* gas-phase reaction WO2HI → WO2 + HI: r2SCAN-D4//PBE0-D3(BJ) (remark: not checked against measurements) reaction enthalpy ΔHr at T = 298 K 377.0 kJ mol⁻¹
* gas-phase reaction Al(CH3)2I → Al(CH3) + CH3I: CCSD(T)//PBE0-D3(BJ) (remark: not checked against measurements) reaction enthalpy ΔrH at T = 298 K 310.3 kJ mol⁻¹
* gas-phase reaction TeH(NEt2) → TeH(NHEt) + C2H4: r2SCAN-D4//PBE0-D3(BJ) (remark: not checked against measurements) reaction enthalpy ΔHr at T = 298 K 80.4 kJ mol⁻¹
* gas-phase reaction Ta(NtBu)(NEtMe)3 + NH3 → Ta(NtBu)(NH2)(NEtMe)2 + HNEtMe: ωB97M(2)//PBE0-D3(BJ) (remark: not checked against measurements) reaction enthalpy ΔHr at T = 298 K 11.0 kJ mol⁻¹
* the gas-phase reaction Si(OiPr)4 → Si(OH)(OiPr)3 + propene: ωB97M(2)//PBE0-D3(BJ) (remark: not checked against measurements) reaction enthalpy ΔHr at T = 298 K 67.2 kJ mol⁻¹
* the gas-phase reaction MoO2(iPr-amd)2 + NH3 → MoO2(NH2)(iPr-amd) + HiPr-amd, iPr-amd: N,N'-diisopropylacetamidinato: r2SCAN-D4//PBE0-D3(BJ) (remark: not checked against measurements) reaction enthalpy ΔHr at T = 298 K 51.3 kJ mol⁻¹
* the gas-phase reaction Hf(N(CH3)2)3Cp → Hf(N(CH3)2)2Cp + N(CH3)2: PBE0-D3(BJ) (remark: not checked against measurements) reaction enthalpy ΔrH at T = 298 K 357.4 kJ mol⁻¹, ΔrS at 298 K, 1 bar 200 J/(mol K)
* gas-phase reaction PEt3 + HF → PEt2F + C2H6: ωB97M(2)//PBE0-D3(BJ) reaction enthalpy ΔHr at T = 298 K -61.3 kJ mol⁻¹